Computed values

Compound & Symmetry & System & Functional & Remark & Surface formation energy [J/m^2] \\
\hline
KO3Ru & R-3m & (10-11) surface, 4.5 Å thick & DFT (r2SCAN) & - & 0.5 \\
Au2Sn2Sr3 & C2/m & (001) surface, 22.7 Å thick & PET-OMat-S (machine-learned potential) & - & 0.6 \\
MoN4TaW2 & P-6m2 & (11-20) surface, 5.7 Å thick & DFT (r2SCAN) & - & 2.5 \\
Cu2P & Fm-3m & (111) surface, 15.6 Å thick & r²SCAN+D3(BJ) & - & 1.2 \\
SrMg2Ir2 & I4/mmm & (100) surface, 6.5 Å film & N12 & - & 1.3 \\
Sr2NiO3Cl & P4/nmm & (100) surface, 7.6 Å film & DFT-PBEsol & - & 0.8 \\
AgSn2Se3 & Immm & (010) surface, 5.7 Å film & r²SCAN-L & doubtful: it includes the strain energy of another functional's geometry & 0.2 \\
ordered In0.25Ga0.75P0.75As0.25 & R3m & (11-20) surface, 9.9 Å thick & HISS & doubtful: it includes the strain energy of another functional's geometry & 0.7 \\